InGaZnO4 in P2/m, N on O's site next to Sn on Ga's site, Ga and Zn ordered in rows, charge +1, spin 1/2, on the O site with 2 Ga and 2 Zn at a mean 2.03 Å, about C1 symmetry
functional: PBEsol on HSE06 geometries
net spin on all the Ga atoms: 0.00 electrons
net spin on all the In atoms: 0.00 electrons
net spin on all the N atoms: 0.69 electrons
net spin on all the O atoms: 0.27 electrons
net spin on all the Sn atoms: -0.01 electrons
net spin on all the Zn atoms: 0.06 electrons

wurtzite GaN in P63mc, O on N's site next to a vacancy of Ga, charge +1, spin 3/2, about Cs symmetry
functional: DD-PBE0 on HSE06 geometries
remark: a state with opposed spins is lower; the ground state is unsure
net spin on all the Ga atoms: -0.02 electrons
net spin on all the N atoms: 3.00 electrons
net spin on all the O atoms: 0.02 electrons

β-Ga2O3 in C2/m, vacancy of Ga, charge -2, spin 1/2, on the Ga site with 4 O at a mean 1.84 Å, about Cs symmetry
functional: PBEsol on HSE06 geometries
remark: the state is in doubt
net spin on all the Ga atoms: -0.02 electrons
net spin on all the O atoms: 1.02 electrons

cubic gallium phosphide, P vacancy (VP), -2 charge state, S = 1/2, symmetry close to C2
functional: PBEsol on HSE06 geometries
remark: this charge is never the stable one
net spin on all the Ga atoms: 0.59 electrons
net spin on all the P atoms: 0.41 electrons